DFT results

At the mBJ level, Pb2Lu2O5 [P4/mmm] shows an electron effective mass m* of 0.36 m₀. At the rMS-RPBEl level, Mo₃Pt₃Co₂ [Pmm2] shows an average DOS within approximately ±0.2 eV of the Fermi level of 0.795 states/eV per atom, a spin polarization near EF of -15.07 % and a highest spin moment of any atom of 1.706 μ_B. At the PBEsol+DMFT level, MnB₄ [Pnnm] (uniaxial strain ε = +1.5% along [001]) shows a largest persistent d-electron local moment in the paramagnet of 0.464 μ_B, a largest instantaneous d-shell magnetic moment of 1.796 μ_B and a QP mass enhancement of 1.981. At the HSE06 level, Co₃Pd₅ [P4/mmm] (biaxially strained by -3% in the (001) plane) shows an average DOS within approximately ±0.2 eV of the Fermi level of 0.403 states/eV per atom, a spin polarization near EF of -40.55 % and a highest spin moment of any atom of 2.385 μ_B. According to SevenNet-0 (machine-learned potential), LaPt₂Al₂ [P4/nmm] has a bulk elastic modulus of 101 GPa. At the HSE12 level, ScCrW₄ [Cm] (P = 6 GPa) shows an average DOS within approximately ±0.2 eV of the Fermi level of 0.485 states/eV per atom. According to r²SCAN, WCrCo [Imma] has an average DOS within approximately ±0.2 eV of the Fermi level of 0.946 states/eV per atom. At the HSE06 level, LiS [Fm-3m] shows an average DOS within approximately ±0.2 eV of the Fermi level of 0.700 states/eV per atom and an average Fermi velocity of 6.084 10⁵ m/s.